Simulation summary

With transition-state theory on r2SCAN+rVV10, we obtain for a single Cu adatom on Al(111) with Ge in a quarter of its top layer (remark: not checked against measurements; the adatom is metastable, as it's lower once it enters or rearranges the surface; the added element's arrangement is assumed; only a scale, as the barrier is under 3 kT) a rate per path of exchange with a surface atom (250 °C) of 2.2e+11 s⁻¹ and a rate per path of exchange with a surface atom (400 °C) of 3.9e+11 s⁻¹.
Calculations on a tantalum adatom on rhodium (110) with transition-state theory on r2SCAN+rVV10 with PBEsol's prefactor (remark: this method missed its lab check on barriers; the adatom is metastable, as it's lower once it enters or rearranges the surface; the slab's magnetism may be an artefact; the prefactor is assumed, and may be tenfold off) yield a rate per path of exchange with a surface atom (25 °C) of 3.8e+07 s⁻¹, a rate per path of exchange with a surface atom (100 °C) of 3.2e+08 s⁻¹, a rate per path of exchange with a surface atom (250 °C) of 3.7e+09 s⁻¹ and a rate per path of exchange with a surface atom (400 °C) of 1.4e+10 s⁻¹.
Calculations on a single W adatom on Cu(100) with Mg in a quarter of its top layer with transition-state theory on RPBE with r2SCAN+rVV10's prefactor (remark: not checked against measurements; the adatom is metastable, as it's lower once it enters or rearranges the surface; functionals disagree on its spin; the added element's arrangement is assumed; the prefactor is assumed, and may be tenfold off) yield a rate per path of exchange with a surface atom (25 °C) of 480000 s⁻¹, a rate per path of exchange with a surface atom (100 °C) of 1.1e+07 s⁻¹, a rate per path of exchange with a surface atom (250 °C) of 4e+08 s⁻¹ and a rate per path of exchange with a surface atom (400 °C) of 2.9e+09 s⁻¹.
Calculations on a copper adatom on molybdenum (211) with transition-state theory on PBEsol with r2SCAN+rVV10's prefactor (remark: the same calculation in r2SCAN+rVV10 missed its lab check on barriers; the prefactor is assumed, and may be tenfold off) yield a rate per path of exchange with a surface atom (25 °C) of 2.5e-16 s⁻¹, a rate per path of exchange with a surface atom (100 °C) of 1.1e-10 s⁻¹, a rate per path of exchange with a surface atom (250 °C) of 0.00027 s⁻¹ and a rate per path of exchange with a surface atom (400 °C) of 0.97 s⁻¹.